{"formula": "Cs2Ag2PbBr6", "sg": "C2/m", "xc": "r2SCAN+rVV10 shifted to the HSE06 gap", "n∞": 1.96, "high-frequency dielectric constant ε∞": 3.84, "index of refraction at 589 nm": 2.05, "birefringence in the long-wavelength limit": 0.070, "double refraction for 589 nm light": 0.081, "Vd": 13}